First-principles data

| Formula | Symmetry | Case | Theory | Lowest optical phonon at the zone centre (negative if imaginary) [cm⁻¹] |
|---|---|---|---|---|
| Ag3As11 | Cm, monoclinic | +2% biaxial strain in the (001) plane, other dimensions held | DFT-PBEsol | 38.13 |
| HgMg3STe3 | P3m1 | - | DFT (LDA) | 18.95 |
| NiAu4In | P4/mmm | - | DFT-r2SCAN | 37.66 |
| HfTiPtSe6 | P3m1 | - | r2SCAN+D3(BJ) | 20.05 |